{"compound": "Al2FO5Sb(011) surface", "space_group": "Pnma", "method": "r2SCAN", "surface energy σ [J m-2]": 1.60}
{"compound": "tetragonal FLaO(103) surface", "space_group": "P4/nmm", "method": "r2SCAN", "surface energy σ [J m-2]": 0.82}
{"compound": "NdOPZn", "space_group": "P4/nmm", "method": "the study of doping limits (r2SCAN, against HSE06's band edges)", "p-type doping limit relative to the valence band maximum [eV]": 0.03, "n-type Fermi-level pinning position below the conduction band edge [eV]": 0.34}
{"compound": "C6TiV5(131) surface", "space_group": "C2/m", "method": "r2SCAN", "surface energy σ [J m-2]": 1.43}
{"compound": "CaLi2O2", "space_group": "P63/mmc", "method": "r2SCAN+rVV10", "E_f [eV per atom]": -2.33}
{"compound": "GeRhRuTe3", "space_group": "P21", "method": "r2SCAN+rVV10", "V/N [Å3/atom]": 21.1}
{"compound": "As2W(20-1) surface", "space_group": "C2/m", "system": "slab: large", "method": "RPBE", "RPBE-calculated carbon adsorption energy ΔE_C* [eV]": 2.78, "RPBE-calculated oxygen adsorption energy ΔE_O* [eV]": 0.60, "RPBE adsorption energy of C relative to that of O [eV]": 2.17}
{"compound": "MgCd4O5", "space_group": "I4/m", "method": "r2SCAN", "V/N [Å3/atom]": 12.4}
{"compound": "GeNiPt", "space_group": "P4/nmm", "method": "r2SCAN", "V/N [Å3/atom]": 13.6}
{"compound": "MgO4SnZn", "space_group": "P4122", "method": "HSE06", "calculated band gap [eV]": 4.03}
{"compound": "Be3Cd2SSe4(101) surface", "space_group": "P21", "method": "r2SCAN+rVV10", "ionisation energy [eV]": 6.38}
{"compound": "NaO3Tc", "space_group": "Pn-3", "method": "r2SCAN", "maximum on-site magnetic moment [μB]": 0.57, "net magnetization [T]": 0.00, "absolute value of the spin polarization at E_F [%]": 0.00, "energy change from FM to the most stable non-FM ordering [meV per magnetic atom]": -23}
{"compound": "Bi4NaO10Re", "space_group": "P-1", "method": "HSE06", "E_f [eV per atom]": -1.30}
{"compound": "Co3Sc2Si3Zr", "space_group": "Pnma", "method": "r2SCAN", "E_f [eV per atom]": -0.80}
{"compound": "MgIn10SnTe12Se6", "space_group": "P1", "system": "interstitial Ag", "method": "r2SCAN+rVV10", "remark": "may include the filling of a band", "binding energy E_b of one inserted Ag atom [eV]": -0.05}
{"compound": "O48Pb15TeZr16", "space_group": "Cm", "method": "HSE06", "V/N [Å3/atom]": 14.4}